Simulation summary

Cu₃SbSe₄ [R3m, No. 160] (at 1.5 GPa) was studied in GGA-PBE, where its electronic density of states near the Fermi level (within about 0.2 eV) equals 0.574 states/eV per atom.
Within r²SCAN, RuB₂ [Pmmn, No. 59] ((001) in-plane biaxial strain of +0.8%) is found to have an electronic density of states near the Fermi level (within about 0.2 eV) of 0.193 states/eV per atom, an E(ε) − E(0) of 2.206 meV per atom and a half-trace of the in-plane stress tensor (compression negative) of 4.929 GPa.
Within TPSS, GaCdPtLi [F4̄3m, No. 216] is found to have an electronic density of states near the Fermi level (within about 0.2 eV) of 0.295 states/eV per atom and an average band velocity magnitude at EF of 10.85 10⁵ m/s.
Within GGA-PBE, FeCo₃ [Pm3̄m, No. 221] is found to have an electronic density of states near the Fermi level (within about 0.2 eV) of 1.058 states/eV per atom, a spin polarization ratio near the Fermi energy of -53.95 % and a highest spin moment of any atom of 2.530 μ_B.
Within GGA-PBE, a two-dimensional structure of ordered GeS₀.₅Se₁.₅ is found to have an electronic density of states near the Fermi level (within about 0.2 eV) of 0.225 states/eV per atom.
NiCoMoSi₆ [P3m1, No. 156] (at 4.5 GPa) was studied in GGA-PBEsol, where its electronic density of states near the Fermi level (within about 0.2 eV) equals 0.300 states/eV per atom.
Within r²SCAN, Pd₃TaTi₂Si₃ [Amm2, No. 38] (+4.5% [010]/[100] shear strain) is found to have an electronic density of states near the Fermi level (within about 0.2 eV) of 0.447 states/eV per atom, an E(ε) − E(0) of 11.69 meV per atom and a shear stress component of 5.583 GPa.
Within WC, cubic VSrO₃ [Pm3̄m, No. 221] ((111) in-plane biaxial strain of +1%) is found to have an electronic density of states near the Fermi level (within about 0.2 eV) of 0.318 states/eV per atom and a highest spin moment of any atom of 0.000 μ_B.
AuCo4In3 [P-6m2] (at 7.5 GPa) was studied in GGA-PBE, where its electronic density of states near the Fermi level (within about 0.2 eV) equals 0.942 states/eV per atom, its spin polarization ratio near the Fermi energy equals -62.04 % and its highest spin moment of any atom equals 1.811 μ_B.
Within LDA, Fe3CoMn3 [Cm] (-1% biaxial strain in the (100) plane) (remark: doubtful) is found to have an electronic density of states near the Fermi level (within about 0.2 eV) of 1.490 states/eV per atom.
Within r²SCAN, MoTiTe₄ [P6̄m2, No. 187] is found to have an electronic density of states near the Fermi level (within about 0.2 eV) of 0.230 states/eV per atom.
Within GGA-PBEsol, TaTiN₂ [P6̄m2, No. 187] (at 4 GPa) is found to have an electronic density of states near the Fermi level (within about 0.2 eV) of 0.432 states/eV per atom and an average band velocity magnitude at EF of 3.937 10⁵ m/s.
Within BLYP, Al₂NiTi [P3m1, No. 156] (remark: doubtful) is found to have an electronic density of states near the Fermi level (within about 0.2 eV) of 0.494 states/eV per atom.
Within LDA, rock-salt ScN [Fm3̄m, No. 225] (+2.4% uniaxial deformation along [110]) is found to have an electronic density of states near the Fermi level (within about 0.2 eV) of 0.036 states/eV per atom, an E(ε) − E(0) of 7.628 meV per atom and a uniaxial stress (tension positive) of 9.464 GPa.
Within AM05, Au [Im3̄m, No. 229] (remark: doubtful) is found to have an electronic density of states near the Fermi level (within about 0.2 eV) of 0.279 states/eV per atom.
Within optB88-vdW, CrGe₂Se₃ [Immm, No. 71] is found to have an electronic density of states near the Fermi level (within about 0.2 eV) of 0.268 states/eV per atom, a spin polarization ratio near the Fermi energy of 99.85 % and a highest spin moment of any atom of 3.565 μ_B.
Within rSCAN, ZnPdTi₂ [P4/mmm, No. 123] ((001) in-plane biaxial strain of +2%) is found to have an electronic density of states near the Fermi level (within about 0.2 eV) of 1.006 states/eV per atom, an average band velocity magnitude at EF of 3.030 10⁵ m/s and a half-trace of the in-plane stress tensor (compression negative) of 1.749 GPa.
Within optB88-vdW, Sc2InC [P63/mmc] is found to have an electronic density of states near the Fermi level (within about 0.2 eV) of 0.506 states/eV per atom.
HfZrN [Cmmm] (+1% uniaxial strain along [010]) was studied in GGA-PBEsol, where its electronic density of states near the Fermi level (within about 0.2 eV) equals 0.464 states/eV per atom, its E(ε) − E(0) equals 1.469 meV per atom and its uniaxial stress (tension positive) equals 3.040 GPa.
TiWCP [P-6m2] was studied in GGA-PBE, where its electronic density of states near the Fermi level (within about 0.2 eV) equals 0.417 states/eV per atom.
ZrWTe₄ [P6̄m2, No. 187] (cell parameters taken from WMoTe₄) was studied in rev-vdW-DF2, where its electronic density of states near the Fermi level (within about 0.2 eV) equals 0.497 states/eV per atom.
NiFeLi₂O₄ [I4̄m2, No. 119] ((110) in-plane biaxial strain of +0.8%) was studied in vdW-DF-cx, where its electronic density of states near the Fermi level (within about 0.2 eV) equals 0.602 states/eV per atom, its spin polarization ratio near the Fermi energy equals -47.42 % and its highest spin moment of any atom equals 2.823 μ_B.
ZnPtSeTe [P4/mmm, No. 123] (+2.4% uniaxial deformation along [110]) was studied in revTPSS, where its electronic density of states near the Fermi level (within about 0.2 eV) equals 0.319 states/eV per atom and its average band velocity magnitude at EF equals 10.06 10⁵ m/s.
face-centered cubic Nb was studied in LDA, where its electronic density of states near the Fermi level (within about 0.2 eV) equals 1.506 states/eV per atom and its average band velocity magnitude at EF equals 5.065 10⁵ m/s.
Within r²SCAN, AlSn [P-6m2] (-4.5% uniaxial strain along [0001]) is found to have an electronic density of states near the Fermi level (within about 0.2 eV) of 0.352 states/eV per atom and a uniaxial stress (tension positive) of -7.374 GPa.
Within SCAN, VSSe [P6₃mc, No. 186] (cell parameters taken from SnSSe) is found to have an electronic density of states near the Fermi level (within about 0.2 eV) of 0.603 states/eV per atom, a spin polarization ratio near the Fermi energy of 81.24 % and a highest spin moment of any atom of 1.509 μ_B.
TaTiSiGe [Pmm2, No. 25] (-1% uniaxial deformation along [010]) was studied in r²SCAN, where its electronic density of states near the Fermi level (within about 0.2 eV) equals 0.459 states/eV per atom, its E(ε) − E(0) equals 0.373 meV per atom and its uniaxial stress (tension positive) equals -0.868 GPa.
Within GGA-PBEsol, MoZrC [P31m, No. 157] is found to have an electronic density of states near the Fermi level (within about 0.2 eV) of 0.619 states/eV per atom.
IrTaO₄ [Cmmm, No. 65] was studied in GGA-PBEsol, where its electronic density of states near the Fermi level (within about 0.2 eV) equals 0.252 states/eV per atom.
Within GGA-PBE, NiFeW₄B₄ [C2/m, No. 12] ((100) in-plane biaxial strain of +3%) is found to have an electronic density of states near the Fermi level (within about 0.2 eV) of 0.410 states/eV per atom.
Within GGA-PBE, VHI [P6₃/mmc, No. 194] (at 6 GPa) is found to have an electronic density of states near the Fermi level (within about 0.2 eV) of 1.082 states/eV per atom, a spin polarization ratio near the Fermi energy of 100 % and a highest spin moment of any atom of 2.418 μ_B.
Within GGA-PBE, NiPdPtFe [Pmmm, No. 47] (-4.5% (010) biaxial strain, out-of-plane dimension fixed) is found to have an electronic density of states near the Fermi level (within about 0.2 eV) of 0.822 states/eV per atom, an average band velocity magnitude at EF of 3.373 10⁵ m/s, a spin polarization ratio near the Fermi energy of -49.68 % and a highest spin moment of any atom of 2.997 μ_B.